DFT results

* a-SiO<sub>2</sub> slab with 4.1 surface OH per nm², reaction Mo(CO)6 → Mo(CO)5* + CO at a full inhibitor layer of benzotriazole (bound by benzotriazole + OH* → C6H4N3* + H2O; 2.1 per nm²), less one molecule per cell,, at a gas pressure of 10 Pa, in a 1.45 nm² simulation cell: transition-state theory on HSE06-D3(BJ)//r2SCAN+rVV10 (remark: not checked against measurements; one patch of a glass that a learned potential made; the reference layer relaxed to a lower form; the slab has a lower form; with estimated vibrations) activation energy for reaction out of the adsorbed state from the Arrhenius equation at 250 °C 1.35 eV, log10 of the first-order rate constant for reaction of the adsorbed species, in s⁻¹, at 250 °C 0.0, decadic logarithm of the reverse reaction rate constant, k in s⁻¹, at 250 °C 6.4, Arrhenius activation energy for desorption of the gaseous product at 250 °C 0.20 eV, base-10 logarithm of the product desorption rate constant in s⁻¹ at 250 °C 11.6, log10 of the reactive uptake coefficient at 250 °C -11.2